{"formula": "Zr3IrCoNiAl3", "sg": "P-6", "xc": "DFT (r2SCAN)", "lattice constant a [Å]": 7.005, "lattice parameter c [Å]": 3.432, "density [g/cm3]": 7.565, "avg. NN distance rNN [Å]": 2.568, "shortest bond length from Zr to its first coordination sphere [Å]": 2.671, "longest Zr–X distance (X = first-shell neighbor) [Å]": 3.069}
{"formula": "Ta₅WCo₄", "sg": "P4/mmm", "case": "at 3 GPa", "xc": "DFT (r2SCAN)", "lattice constant a [Å]": 3.167, "lattice parameter c [Å]": 14.35, "density [g/cm3]": 15.28, "avg. NN distance rNN [Å]": 2.649, "average Co-site bond length (8 nearest neighbors) [Å]": 2.642}
{"formula": "Ir₅Cu", "sg": "P4/mmm", "xc": "DFT (r2SCAN)", "lattice constant a [Å]": 2.719, "lattice parameter c [Å]": 11.29, "density [g/cm3]": 20.39, "avg. NN distance rNN [Å]": 2.674}
{"formula": "Kr", "sg": "Im-3m", "case": "at 1 GPa", "xc": "HSE06+D3", "lattice constant a [Å]": 4.405, "density [g/cm3]": 3.255, "avg. NN distance rNN [Å]": 3.815, "shortest bond length from Kr to its first coordination sphere [Å]": 3.815, "longest Kr–X distance (X = first-shell neighbor) [Å]": 3.815, "relative volume variation [%]": -23.05, "experiment": "Kr (fcc, Fm-3m) at ambient pressure: density = 3000 kg/m³, or 3 g/cm³"}
{"formula": "PuIr₂Si₂", "sg": "P4/nmm", "case": "uniaxial strain ∥ [110]: +2.25%", "xc": "DFT-PBEsol", "remark": "not the ground state", "lattice constant a [Å]": 4.120, "lattice parameter c [Å]": 9.767, "density [g/cm3]": 13.72, "avg. NN distance rNN [Å]": 2.529, "shortest bond length from Si to its first coordination sphere [Å]": 2.365, "longest Si–X distance (X = first-shell neighbor) [Å]": 2.421}
{"formula": "Fe₃Co₃Ni", "sg": "I4mm", "case": "biaxially strained by -1.2% in the (110) plane", "xc": "DFT (r2SCAN)", "lattice constant a [Å]": 2.494, "lattice parameter c [Å]": 25.20, "density [g/cm3]": 8.546, "avg. NN distance rNN [Å]": 2.458, "shortest bond length from Fe to its first coordination sphere [Å]": 2.473, "longest Fe–X distance (X = first-shell neighbor) [Å]": 2.642}
{"formula": "Ba₂SrScO₆", "sg": "Fm3̄m", "case": "at 4 GPa", "xc": "DFT (r2SCAN)", "lattice constant a [Å]": 8.648, "density [g/cm3]": 5.168, "avg. NN distance rNN [Å]": 2.262, "shortest bond length from Sc to its first coordination sphere [Å]": 2.029, "longest Sc–X distance (X = first-shell neighbor) [Å]": 2.029, "relative volume variation [%]": -4.706}
{"formula": "TlKIn₂O₂", "sg": "Cm", "case": "at 4 GPa", "xc": "DFT (r2SCAN)", "lattice constant a [Å]": 11.54, "length of lattice vector b [Å]": 3.341, "lattice parameter c [Å]": 6.351, "density [g/cm3]": 6.976, "avg. NN distance rNN [Å]": 2.354, "shortest bond length from Tl to its first coordination sphere [Å]": 2.753}
{"formula": "Hf₂Sn₃Se₁₀", "sg": "C2/m", "case": "biaxially strained by +0.75% in the (001) plane", "xc": "r²SCAN+D3(BJ)", "lattice constant a [Å]": 14.13, "length of lattice vector b [Å]": 3.815, "lattice parameter c [Å]": 14.69, "density [g/cm3]": 6.307, "avg. NN distance rNN [Å]": 2.688, "shortest bond length from Se to its first coordination sphere [Å]": 2.670}
{"formula": "B2 TiRu", "sg": "Pm3̄m", "case": "uniaxial strain ∥ [111]: -1.5%", "xc": "DFT (r2SCAN)", "lattice constant a [Å]": 3.065, "density [g/cm3]": 8.593, "avg. NN distance rNN [Å]": 2.619, "shortest bond length from Ru to its first coordination sphere [Å]": 2.619, "longest Ru–X distance (X = first-shell neighbor) [Å]": 2.666, "strain averaged over the two transverse directions [%]": 0.496, "experiment": "unstrained TiRu (B2, Pm-3m): a = 3.067 Å"}
{"formula": "Mn₃FePt₂Ni₆", "sg": "Pmm2", "xc": "DFT-PBEsol", "lattice constant a [Å]": 3.572, "length of lattice vector b [Å]": 5.121, "lattice parameter c [Å]": 7.750, "density [g/cm3]": 11.28, "avg. NN distance rNN [Å]": 2.524}
{"formula": "MnCuZn6", "sg": "P4/mmm", "case": "+2% biaxial strain in the (001) plane", "xc": "DFT-PBEsol", "lattice constant a [Å]": 3.958, "lattice parameter c [Å]": 6.795, "density [g/cm3]": 7.967, "avg. NN distance rNN [Å]": 2.602, "shortest bond length from Zn to its first coordination sphere [Å]": 2.596, "longest Zn–X distance (X = first-shell neighbor) [Å]": 2.799}